Task: estimate the r2SCAN with a full core hole result for an O atom (neighbours Zn at 1.90 Å (which has 4 O), In at 2.08 Å (4 O), Zn at 2.16 Å (4 O), In at 2.23 Å (5 O); 3.98 Å from the defect) at an O vacancy (charge +2; the missing O was bonded to 3 In and 1 Zn; nearest metals In at 2.4 Å, In at 2.6 Å, Zn at 2.8 Å, In at 3.2 Å and Zn at 3.3 Å) in low-density amorphous structure of InGaZnO4 at 5.24 grams per cubic centimetre (remark: such values missed their lab check; a learned potential made the glass; includes a lasting rearrangement of the glass).
Answer: O K-edge NEXAFS onset shift referenced to the same atom without the defect 0.31 eV and O K-edge absorption centroid shift relative to the same atom without the defect -0.20 eV